Computed values

Calculations on the reaction Si-C + CH3OH → Si-OCH3 + H-C of one molecule with one Si-C bond in H-containing amorphous SiBCN (8 at.% H, simulated as Si28B24N54C8H10) (for one representative 1.81 Å Si–C bond, attacked Si coordinated by 2 N and 2 C, leaving C by 2 B and 2 Si, at 81°, 104° and 132° to the breaking bond) with r²SCAN on r²SCAN+rVV10 geometries (remark: the same calculation in r2SCAN+rVV10 missed its lab check on reaction energies; the glass is a bond-switching model; other bonds change too; this glass's gap and easiest reactions may be those of defects; the attacked bond doesn't fully break) yield a reaction energy (from the free gas and the empty glass, negative if favourable) of 2.40 eV. Calculations on a single Cr adatom at a densely packed step edge of Rh(100) with transition-state theory on RPBE with PBEsol's prefactor (remark: the same calculation in r2SCAN+rVV10 missed its lab check on barriers; functionals disagree on its spin) yield a rate per path of hopping on the terrace (25 °C) of 28 s⁻¹, a rate per path of hopping on the terrace (100 °C) of 5100 s⁻¹, a rate per path of hopping on the terrace (250 °C) of 1.9e+06 s⁻¹ and a rate per path of hopping on the terrace (400 °C) of 5.1e+07 s⁻¹. Calculations on an N atom (in Cl5H5HfN3Si2; bonded to 2 H and Hf; accepting an H bond from N) of the adsorbed product of the step Hf-N-H* + Si2Cl6 → Hf-N-Si(SiCl3)Cl2* + HCl (earlier: HfCl4 binds at N-H and loses Cl as HCl, then NH3 replaces the grafted group's Cl with NH2, releasing HCl (three times); SiCl3 = trichlorosilyl) on β-Si3N4 (0001) facet functionalized with NH2 at 6.0/nm² and NH at 6.0/nm² (θ = 0.67 nm⁻²) with HSE06 ΔSCF on r²SCAN+rVV10 geometries (remark: its lab check passed, but had no case like this; the product may have lower forms) yield a core-level N 1s binding energy (from the vacuum level of the adsorbate-free surface, calibrated to one measured line) of 401.25 eV and a core-level N 1s binding-energy shift (relative to the substrate's own line) of 0.81 eV. With DD-PBE0 on HSE06 geometries, we obtain for a substitutional N impurity at the O site adjacent to a substitutional Nb impurity at the Hf site in monoclinic HfO2 in P2_1/c (charge +1, spin 1/2, on the O site with 3 Hf at a mean 2.08 Å, about C1 symmetry, nucleus: Nb with 6 O at 1.92 to 2.20 Å and 1 N at 2.01 Å, part of the defect, 2.01 Å from the atom with the most spin) (remark: this charge is never the stable one) a net spin on the atom (in its Voronoi cell) of -0.021 electrons. Calculations on a C atom (bonded to 3 H and In; C-In 2.16 Å) of intact adsorbed InMe3 on clean monoclinic ZrO2(-111) slab (θ = 0.75 nm⁻²) with PBEsol ΔSCF on r²SCAN+rVV10 geometries (remark: its lab check passed, but had no case like this) yield a core-level C 1s binding energy (from the vacuum level of the adsorbate-free surface, calibrated to one measured line) of 288.44 eV. Calculations on substitutional Se adjacent to substitutional Te in Si (charge +1, spin 1/2, about C3v symmetry, nucleus: Si with 3 Si at 2.33 to 2.35 Å and 1 Te at 2.57 Å, 4.83 Å from the atom with the most spin, mean of 3 alike) with PBEsol on HSE06 geometries (remark: probably depends on the cell's size; sensitive to the k-mesh) yield a net spin on the atom (in its Voronoi cell) of 0.015 electrons. With r²SCAN + Kubo-Greenwood on PBEsol geometries, we obtain for iridium atoms randomly occupying ruthenium lattice sites in Ru in P6_3/mmc (defect-to-lattice-site ratio 25.0:100, frozen ions, orientationally averaged) (remark: the extrapolation to zero broadening is over 20% unsure; spin-orbit coupling, which is left out, would probably raise it) a residual resistivity of 3.8 μΩ cm and a residual resistivity per defect concentration of 0.15 μΩ cm per % of sites. Calculations on the reaction O-ZrCl(OH)2* + H2O → O-Zr(OH)3* + HCl (co-reactant's ligand exchange; following O-H* + ZrCl4 → O-ZrCl3* + HCl and then O-ZrCl3* + H2O → O-ZrCl2(OH)* + HCl and then O-ZrCl2(OH)* + H2O → O-ZrCl(OH)2* + HCl; the grafted Zr is bonded to one O and one OH of the surface) on hydroxylated α-cristobalite SiO2(101) (single silanols, 4.9 OH/nm²) (simulation box cross-sectional area: 1.63 nm2) with transition-state theory on HSE06-D3(BJ)//r²SCAN+rVV10 (remark: r2SCAN+rVV10 missed its lab check on barriers; the products lie above the transition state; the saddle may be that of another motion) yield a log10 of the rate of crossing the barrier in s⁻¹ (from the gas at 1 Torr, per free site, 100 °C) of 1.5, a log10 of the rate of crossing the barrier in s⁻¹ (from the gas at 1 Torr, per free site, 200 °C) of 1.8, a log10 of the rate of crossing the barrier in s⁻¹ (from the gas at 1 Torr, per free site, 300 °C) of 2.1, a log10 of the rate of crossing the barrier in s⁻¹ (from the gas at 1 Torr, per free site, 400 °C) of 2.2, a log10 of the rate constant of crossing the barrier in s⁻¹ (from the adsorbed state, 100 °C) of 3.3 and a log10 of the rate constant of crossing the barrier in s⁻¹ (from the adsorbed state, 200 °C) of 5.3. With HSE06 (partly with r²SCAN force constants) + T-matrix, we obtain for the As interstitial in GaN (charge state +3) (remark: not checked against measurements; the defect's scattering is probably a little low; a charged defect's resonance can depend on the cell's size) a lowest resonant phonon-scattering frequency (sharp or broad, from the scattering phase shifts) of 2.5 THz. With RPBE//rev-vdW-DF2, we obtain for the surface dissociation step CH2CHC* + * → CHCHC* + H* on Si/Ti-terminated Ti5Si3(0001) (remark: the program warned about an electronic state) an activation barrier from the adsorbed reactant of 0.87 eV. With LAK on r²SCAN geometries, we obtain for a Ga atom (bonded to 4 O; 3.92 Å from the defect) at an O vacancy holding two H (charge +2; as one H on metal and a hydroxyl; the missing O was bonded to 2 In and 2 Zn; nearest metals In at 2.1 Å, In at 2.1 Å, Zn at 2.2 Å, Zn at 2.5 Å and Ga at 3.4 Å) in a-InGaZnO4 model prepared by cooling at 3 K/ps (remark: such values missed their lab check; a learned potential made the glass) a quadrupole coupling C_Q of ⁷¹Ga of -14.5 MHz. With r²SCAN+rVV10, we obtain for the reaction TiCl3* → TiCl2* + Cl* (further dissociation; following TiCl4 → TiCl3* + Cl*; the grafted Ti is bonded to two Ge of the surface) on uncovered Ge(100)-p(2×2) with buckled surface dimers (slab model with a 1.28 nm² lateral cell) (remark: not checked against measurements; a spin crossing wasn't calculated) an activation barrier of 1.38 eV. Calculations on a freestanding [0001]-oriented nanowire, 1 nm in diameter, of Re in P6_3/mmc (24 atoms per unit cell) with r²SCAN yield a density of states at the Fermi level of 0.790 states/(eV atom). With DD-PBE0 on HSE06 geometries, we obtain for a substitutional Hf impurity at the Al site adjacent to a vacancy on the O sublattice in sapphire (Al2O3) (charge 0, spin 1/2, about C1 symmetry, nucleus: Al with 5 O at 1.81 to 2.02 Å, 2.69 Å from the atom with the most spin) (remark: the isotropic part lacks core polarization) an isotropic ²⁷Al hyperfine coupling a of 190 MHz and an axial ²⁷Al hyperfine coupling b (A∥ = a + 2b) of 14.9 MHz. With RPBE//r²SCAN+rVV10, we obtain for a neutral Sb atom on N's site in H-covered AlN(0001) surface (H on three of every four top atoms, 1.00 nm² cell) (remark: r2SCAN+rVV10 missed its lab check; includes a rearrangement of the surface; other bonds change too) a segregation energy from the sixth atomic layer to the second atomic layer (negative if favourable) of -6.47 eV. With HSE, we obtain for a substitutional Li impurity at the Al site adjacent to a vacancy on the N sublattice in AlN (charge -2, spin 1/2, about Cs symmetry, nucleus: N with 4 Al at 1.88 to 1.92 Å, 1.92 Å from the atom with the most spin, mean of 2 alike) a net p spin on the atom (in its PAW sphere) of 0.015 electrons. With PBEsol ΔSCF on HSE06 geometries, we obtain for an O atom (bonded to 1 Al at 1.80 Å, 1 Ga at 1.90 Å and 2 Zn at 2.01 to 2.19 Å; 2.6 Å from the defect's centre; 0.4 Å into the amorphous Al2O3 from the interface) at an O vacancy with added N (charge +2; spin moment 1 μB; 0.6 Å into the amorphous InGaZn4O7 from the interface) in a stack of amorphous Al2O3 on an amorphous InGaZn4O7 substrate (remark: atoms' shifts narrowly missed their lab check; one small model of the interface; includes a wider rearrangement of the stack) an initial-state part of the O 1s shift (relative to the mean line inside the amorphous Al2O3 without the defect) of 1.21 eV and a final-state (screening) part of the O 1s shift (relative to the mean line inside the amorphous Al2O3 without the defect) of -0.71 eV. Calculations on a Ga atom (bonded to 4 O at 1.82 to 1.90 Å) in amorphous In-Ga-O with In:Ga = 3:1 (pristine, quenched model 5) with LAK on r²SCAN geometries (remark: such values missed their lab check; a learned potential made the glass) yield a quadrupole coupling C_Q of ⁷¹Ga of -10.1 MHz. Calculations on the protolytic elimination of C2H6 from Zn(C2H5)2 + H2O2 to form Zn(C2H5)(OOH) in the gas phase with ωB97X-D3(BJ) yield a Zn-O distance (new bond in the first product) of 1.82 Å, a Zn-O Mayer bond order (new bond in the first product) of 0.88, a Hirshfeld charge on the Zn in the first product of 0.55 e, a H-C distance (new bond in the second product) of 1.10 Å and a H-C Mayer bond order (new bond in the second product) of 0.98. Calculations on the reaction NH3(g) → NH2* + H* (dissociative adsorption) at two bonded surface atoms (bare C and bare C) on (110) surface of diamond covered with hydrogen except at the reaction site (slab model with a 1.07 nm² lateral cell) with ωB97M-V//r²SCAN+rVV10 (remark: not checked against measurements) yield an adsorption energy before reaction (negative if bound) of -0.25 eV and a reaction energy (from the separated reactants to the product) of -2.31 eV. Calculations on inward hopping of N atoms at the Al-terminated (001) facet of θ-CuAl2 (weakest-bound of 4 N adatoms per supercell (5.5 atoms/nm²), from its preferred subsurface site in the top 2.15 Å to its preferred site 2.15 to 5 Å below the surface, others still adsorbed) with rev-vdW-DF2 + harmonic transition-state theory (remark: not checked against measurements; a whole plane shifted sideways, so it may depend on the slab's size) yield a log10 of the rate constant in s⁻¹ (200 °C) of 3.1, a log10 of the rate constant in s⁻¹ (300 °C) of 4.9 and a log10 of the rate constant in s⁻¹ (400 °C) of 6.1. With HSE, we obtain for an interstitial Fe atom close to the interface between SiO2 and Si(001) (model no. 2) (1.5 Å deep in the Si from interface 1, bonds to 4 O at charge +2 vs. 6 Si at charge -2) (remark: one site in one model; the defect moves or rebonds away from this site; a charge may be bound only by the small cell; this method missed its lab check) an isotropic Fe-57 hyperfine coupling of the atom with the most spin (charge state +1) of -59.2 MHz. With RPBE ΔSCF on r²SCAN+rVV10 geometries, we obtain for a C atom (in C2H6N; bonded to 3 H and N; one of 2 alike) of reacted ZrCp(NMe2)3 (split into C9H17N2Zr (on Si and Ti) and C2H6N (on Ti)) on pristine (001) facet of C54-type TiSi2 (θ = 0.64 nm⁻²) (remark: its lab check passed, but had no case like this; the thin slab distorts; the surface is metastable, as it has a lower form; other products may be lower) a core-level C 1s binding energy (from the Fermi level, calibrated to one measured line) of 285.35 eV. Calculations on a substitutional Y impurity at the Hf site adjacent to a substitutional Y impurity at the Hf site in HfSiO4 in I4_1/amd (charge 0, spin 1, about C2h symmetry, nucleus: O with 1 Si at 1.68 Å and 2 Y at 2.35 to 2.45 Å, with the most spin, mean of 2 alike) with HSE yield an isotropic ¹⁷O hyperfine coupling a of -21.7 MHz, an axial ¹⁷O hyperfine coupling b (A∥ = a + 2b) of -58.5 MHz, a quadrupole coupling eQVzz/h of ¹⁷O of -13.3 MHz, a field-gradient asymmetry η of 0.46, a net spin on the atom (in its Voronoi cell) of 0.778 electrons and a net s spin on the atom (in its PAW sphere) of 0.011 electrons. With r²SCAN molecular dynamics, we obtain for the Sb recoil in AlSb in F-43m (individual trajectory, 144-atom cell, T = 0 K, struck atom bound to 4 Al atoms and given 13.1 eV of kinetic energy, directed about 3° from [111] and 68° from the direction of a bonding partner, Al atom 4.6 Å forward along the recoil axis at a lateral offset of 2.3 Å) a potential energy over the perfect crystal's (at 863.64 fs) of 9.16 eV. Calculations on an O atom (bonded to 2 In, 1 Ga and 1 Zn; 2.64 Å from the defect) at interstitial H (charge +1; as a hydroxyl; nearest metals In at 2.7 Å, Zn at 2.9 Å, In at 3.0 Å, Zn at 3.0 Å and In at 3.0 Å) in amorphous In-Ga-Zn-O (In:Ga:Zn = 2:2:1) with r²SCAN (remark: not checked against measurements; a learned potential made the glass; includes a lasting rearrangement of the glass; without the cell's charged background, about 0.2 eV higher per unit of positive charge; with the core hole its sign may differ) yield an initial-state O 1s binding-energy shift (relative to its element's mean in the defect-free film) of 0.09 eV and an initial-state O 1s binding-energy shift (relative to the same atom without the defect) of 0.14 eV. With rev-vdW-DF2//r²SCAN+rVV10, we obtain for the reaction Ni* + 2 HCl(g) + 2 NH3(g) → NiCl2(NH3)2(g) + H2(g) at the added Ni atom (originally bonded to 3 Ni) on Ni(111) with a single adatom (periodic surface cell, 1.30 nm² in area) (remark: not checked against measurements; another spin state is close in energy) an overall reaction energy per atom removed of -2.32 eV. Calculations on Cr diffusing interstitially in W2N in I4_1/amd with RPBE on r²SCAN geometries (remark: not checked against measurements; the host's order may not be its lowest) yield a migration barrier (in all three dimensions) of 0.90 eV and a solution energy at the highest saddle (against bulk Cr) of 5.90 eV. With rev-vdW-DF2, we obtain for the step Si2H6* + Cl* → SiH3SiH2* + HCl* on Si-terminated NbSi2(10-12) at a pre-existing Cl coverage of 9.1 per nm² (slab area 1.53 × 10⁻¹⁴ cm² per cell) (remark: this method missed its lab check on clean surfaces' barriers; the surface itself rearranges; the layer rearranges into a lower form than its reference; the layer rearranges into a higher form than its reference, and a lower one may exist; an adsorbed state may be short-lived; the layer has a lower arrangement that the search missed; the barrier may be too high, as the path starts above the reactants' lowest state; the search may have missed a lower arrangement of the layer; may include a further rebuilding of the surface) a reverse activation barrier from the separately adsorbed products of 1.23 eV.